compound & case & functional & remark & result \\
\hline
a free-standing (111) film of 5 cation layers cut from cubic (Fm-3m) ZrO2 & with 2 H2O taken up on each face per 45 Å² cell & r2SCAN on r2SCAN+rVV10 geometries & not checked against measurements; the film left that phase as it relaxed, and what it became depends on the search; sensitive to the arrangement of H & absolute vacuum-level difference between the two surfaces 0.26 eV \\
Hf(NEt2)4 adsorbed on Si(100)-(2×1), with one H on each dimer atom & coverage 0.42 × 10¹⁴ cm⁻², molecular state & r2SCAN+rVV10 & not checked against measurements & electronic adsorption energy ΔE_ads, exothermic negative -0.77 eV \\
Ru(0001) (clean surface) & reaction HfCp(NMe2)3 → Hf(C5H5)(NMe2)2* + NMe2* (HfCp(NMe2)3 = (cyclopentadienyl)tris(dimethylamido)hafnium) at a full inhibitor layer of CF3COOH (bound by CF3COOH → C2O2F3* + ½ H2; 6.3 per nm²), less one molecule per cell,, in-plane cell area 1.57 nm² & r2SCAN+rVV10 & not checked against measurements; the inhibitors move aside, over an unknown barrier & reaction energy before product desorption, relative to the separated reactants 0.71 eV \\
bare (100) face of TiN & reaction MoO2Cl2 → MoO2Cl2* (between the inhibitors) at a full inhibitor layer of benzotriazole (bound by benzotriazole → C6H4N3* + ½ H2; 5.0 per nm²), less one molecule per cell,, in-plane cell area 1.78 nm², pressure of the gas 10 Pa & transition-state theory on rev-vdW-DF2//r2SCAN+rVV10 & not checked against measurements; from a constrained structure, not a true saddle; the top may be a constrained point on the way into the layer; with estimated vibrations & log kb (base 10, backward reaction, s⁻¹) at 400 °C -4.4; log10 of the probability of reaction per gas-surface collision at 400 °C -12.8 \\